First-principles data

Formula	Space group	System	Functional	Surface energy γ [J m⁻²]
fcc Ca	Fm-3m	(110) surface, 17.4 Å film	PBEsol	0.59